Calculated properties

r2SCAN predicts that LaAgOSe in P4/nmm, no. 129 has an E_form of -2.22 eV/atom.
PBEsol gives MnP-type vanadium(II) sulfide a reflectance R at λ = 589 nm of 54.98 %, an index of refraction at 589 nm of 3.196, an index of refraction at 193 nm of 2.341 and an extinction coefficient at 193 nm of 1.966.
SevenNet-l3i5 (machine-learned potential) predicts that YPt₂Ga in P6₃/mmc, no. 194 has a softest optical mode frequency at q = 0 (negative if unstable) of 34.74 cm^-1.
PBEsol+DMFT predicts that CrPt₆In in P4/mmm, no. 123 has a maximum long-time d-shell magnetic moment in the paramagnetic phase of 3.469 Bohr magnetons and a maximum short-time (τ = 0) d-shell moment of 3.727 Bohr magnetons.
r2SCAN predicts that ScPd₂Zn₃ in P6/mmm, no. 191 has a unit-cell parameter a of 5.075 Å and a c-axis lattice parameter of 4.303 Å.
optB86b-vdW gives P substituting for Sb (P_{Sb}) in Hf₁₀VSnSb₄ in C2, no. 5 (1 out of 8) (remark: doubtful: it includes the strain energy of another functional's geometry) a substitutional energy of -0.81 eV.
PBEsol gives ordered Hf₀.₅Ti₀.₅NbO₄ in Imm2, no. 44 (remark: without LO-TO splitting) a top zone-centre optical mode of 697 cm^-1.
AM05 gives Na substituting for Mg (Na_{Mg}) in MgIn₂Po₄ in I4̄, no. 82 (1 out of 5) (remark: doubtful: it includes the strain energy of another functional's geometry) a substitutional energy of 0.64 eV.